| Compound | System | Method | Remark | Result |
|---|---|---|---|---|
| substitutional Sb on the Si site at the CSL interface of B20-type CoSi(001) against O-terminated α-quartz SiO₂(0001) | substituting for Si 0.6 Å from the interface plane, one solute atom per 1.54 nm², matched at 8:7 surface cells, rotated by 0°, SiO2 strained by 2.9% and 1.8% | DFT-r2SCAN | not checked against measurements; an idealized interface, with no sites tried inside the SiO2; the partner has distorted; the host has moments that may be an artifact; the interface was relaxed in a higher electronic state; the solute relaxes over 1 Å off that site | energy change on moving the solute from a substitutional site in bulk CoSi to the segregation site -2.07 eV |
| substitutional P on Co sites at the CoSi(001)/TiN(111) interface (B20 CoSi, Ti-terminated TiN) | substituting for Co 1.0 Å from the interface plane, one solute atom per 1.15 nm², matched at 6:15 surface cells, rotated by 0°, TiN strained by 1.5% and -2.4% | DFT-r2SCAN | not checked against measurements; an idealized interface, with no sites tried inside the TiN; the host has moments that may be an artifact; the interface was relaxed in a higher electronic state | energy change on moving the solute from a substitutional site in bulk CoSi to the segregation site -3.12 eV |
| Sb substituting for Si at the coincidence interface of B20 CoSi(001) with Ta-terminated WC-type TaN(0001) | substituting on the most open Si site, one solute atom per 1.54 nm², matched at 8:21 surface cells, rotated by 0°, TaN strained by -0.5% and -1.5% | DFT-r2SCAN | not checked against measurements; an idealized interface, with no sites tried inside the TaN; the host has moments that may be an artifact; the interface was relaxed in a higher electronic state | energy change on moving the solute from a substitutional site in bulk CoSi to the segregation site -1.04 eV |
| Co substituting for Si at the coincidence interface of B20 CoSi(001) with Ti(0001) | substituting for Si 1.6 Å from the interface plane, one antisite atom per 1.15 nm², matched at 6:15 surface cells, rotated by 0°, Ti strained by 3.4% and -0.5% | DFT-r2SCAN | not checked against measurements; an idealized interface, with no sites tried inside the Ti; the partner has distorted; a lower structure may exist; the host has moments that may be an artifact; the interface was relaxed in a higher electronic state | energy change on moving the solute from a substitutional site in bulk CoSi to the segregation site -0.69 eV |
| Co substituting for Si at the coincidence interface of B20 CoSi(001) with bcc Ta(110) | substituting on the most open Si site, one antisite atom per 1.15 nm², matched at 6:15 surface cells, rotated by 1°, Ta strained by 2.7% and -3.2% | DFT-r2SCAN | not checked against measurements; an idealized interface, with no sites tried inside the Ta; a lower structure may exist; the host has moments that may be an artifact; the interface was relaxed in a higher electronic state | energy change on moving the solute from a substitutional site in bulk CoSi to the segregation site -0.90 eV |
| S substituting for Co at the coincidence interface of B20 CoSi(001) with two sheets of graphene | substituting for Co 1.0 Å from the interface plane, one solute atom per 0.77 nm², matched at 4:15 surface cells, rotated by 15°, graphene strained by 0.8% and -3% | r²SCAN+rVV10 | not checked against measurements; an idealized interface, with no sites tried inside the graphene; may not be fully relaxed; the host has moments that may be an artifact; the interface was relaxed in a higher electronic state; the solute relaxes over 1 Å off that site | energy change on moving the solute from a substitutional site in bulk CoSi to the segregation site -4.40 eV |
| Si substituting for Co at the coincidence interface of B20 CoSi(001) with Ru(0001) | one antisite atom per 0.96 nm², matched at 5:15 surface cells, rotated by 11.6°, Ru strained by 2.5% and -1.4% | DFT-r2SCAN | not checked against measurements; an idealized interface, with no sites tried inside the Ru; the host has moments that may be an artifact; the interface was relaxed in a higher electronic state | energy change on moving the solute from a substitutional site in bulk CoSi to the most stable segregation site -2.72 eV |